[r2SCAN] AgS4SrTe2 (I-42m): interband contribution to ε_2 at 0.5 eV = 44, interband contribution to ε_2 at 0.75 eV = 40, interband contribution to ε_2 at 1 eV = 48, interband contribution to ε_2 at 1.25 eV = 29, interband contribution to ε_2 at 1.5 eV = 17, interband contribution to ε_2 at 2 eV = 9.8